DFT (r2SCAN) predicts that Ca3Ag3AsP2 (space group P-6) has a formation energy of -0.9 eV/atom.

DFT (r2SCAN) gives cubic BiCu3S4 (space group P-43m, No. 215) a formation energy of -0.3 eV/atom.

DFT (r2SCAN) predicts that rhombohedral As2Na4Sr (space group R-3m, No. 166) has a formation energy of -0.7 eV/atom.

SevenNet-l3i5 (machine-learned potential) predicts that tetragonal CuO2Zn (space group I41/amd, No. 141) has a formation energy of -0.8 eV/atom.

rVV10 gives monoclinic ordered SnS0.5Se1.5 (space group C2/m, No. 12) (C2/m order with 39% unlike pairs) a formation energy of -0.2 eV/atom.

DFT (LDA) gives tetragonal Fe4GeHf5 (space group P4/mmm, No. 123) a formation energy of -0.4 eV/atom.

hybrid DFT (HSE06) gives cubic ordered Cd0.125Zn0.875 (space group Fm-3m, No. 225) a formation energy of 0.1 eV/atom.

SevenNet-l3i5 (machine-learned potential) predicts that orthorhombic AgAu2Sb (space group Pmmm, No. 47) (remark: doubtful: it relaxed to a cell whose proportions differ from the given one's by over 8%) has a formation energy of 0.1 eV/atom.

PET-MAD-S 1.6 (machine-learned potential) gives trigonal CaF6Tc (space group P312, No. 149) a formation energy of -2.9 eV/atom.

GAM gives orthorhombic CaFeOS (space group Cmc21, No. 36) (remark: doubtful: it includes the strain energy of another functional's geometry) a formation energy of -1.3 eV/atom.

DFT (LDA) predicts that trigonal K2O7PbSi2Sr (space group P3, No. 143) has a formation energy of -2.6 eV/atom.

MS1 gives tetragonal AlFeGe (space group I4mm, No. 107) a formation energy of -0.2 eV/atom.